crystal  symmetry  system  method  calculated band gap [eV]  experiment
BiSbTe3  -  sheet, two layers, parallel, Te over Sb  PBEsol+D3(BJ)  0.50  -
InGaSe2  -  2D sheet, 180°-twisted bilayer, Se-on-Se stacking  GLLB-SC  2.09  -
Zn2SeTe  P3m1, no. 156  -  HSEsol  1.44  ZnSe0.5Te0.5 (alloy, F-43m): band gap = 2.12 eV
Hg4S3Se  Amm2  -  GGA-PBEsol  0.00  -
Cd3ZnS2TeSe  Pm, no. 6  (1+1) SL  HSE06@PBE  1.31  -
InPN2  -  2D sheet  r²SCAN  0.00  -
TiMoSe4  P-6m2, no. 187  -  optB88-vdW  0.00  -
MnS2  -  2D sheet, parallel-stacked bilayer, S on top of S  r²SCAN  0.22  -